First-principles data

1. V3MnFe2C in Fd-3m: DFT-PBEsol phonon-limited resistivity at 300 K 163.5 μΩ cm